Simulation summary

free-standing HfO2 slab (parent phase: monoclinic P21/c, orientation: (111), cation layers: 5), surface loading of 1 NH3 for every 49 Å² of each face by r2SCAN on r2SCAN+rVV10 geometries (remark: not checked against measurements) -> surface energy (mean of both faces, relative to the crystal and free NH3 at 0 K) 0.98 J/m², energy relative to the bulk monoclinic (P21/c) phase and free NH3 at 0 K 298.7 meV per cation, energy change from the bare film (per NH3 taken up, negative if favorable) -1.523 eV
free-standing Hf0.5Zr0.5O2 slab (parent phase: monoclinic P21/c, orientation: (-111), cation layers: 5), Hf/Zr in alternate layers, double-sided adsorption, 3 NH3 per side, cell area 44 Å² by r2SCAN+rVV10 (remark: not checked against measurements) -> surface energy (mean of both faces, relative to the crystal and free NH3 at 0 K) 0.28 J/m², energy relative to the bulk monoclinic (P21/c) phase and free NH3 at 0 K 77.6 meV per cation, energy change from the bare film (per NH3 taken up, negative if favorable) -1.048 eV
t-ZrO2 (112) slab in vacuum (P42/nmc, 8 cation layers), hkl in the 3.6 × 3.6 × 5.2 Å cell setting, 3 NH3/37 Å² adsorbed on each face by r2SCAN on r2SCAN+rVV10 geometries (remark: not checked against measurements; it may have no barrier to the lower form; only metastable) -> surface energy (mean of both faces, relative to the crystal and free NH3 at 0 K) 0.38 J/m², energy relative to the bulk monoclinic (P21/c) phase and free NH3 at 0 K 189.2 meV per cation, energy change from the bare film (per NH3 taken up, negative if favorable) -1.025 eV